Computed values

monoclinic KFeCl4 (potassium tetrachloroferrate(III)) (P21/c)
functional: DFT-r2SCAN
lattice constant a: 7.301 Å
lattice parameter b: 9.883 Å
length of lattice vector c: 12.12 Å
conventional unit cell angle β: 127.0 degrees